Formula & Space group & System & Theory & Result \\
\hline
AgInSe$_2$ & R-3m & (10-11) face & BEEF-vdW, on RPBE's structures & E$_{ads}$ of OH (BEEF-vdW) 0.59 eV \\
MgNi$_4$Sc$_3$ & R-3m & (11-20) face & BEEF-vdW, on RPBE's structures & E$_{ads}$ of OH (BEEF-vdW) -1.85 eV; Cl adsorption energy (BEEF-vdW) -2.38 eV; ΔΔE_ads(Cl − OH) from DFT with BEEF-vdW -0.53 eV \\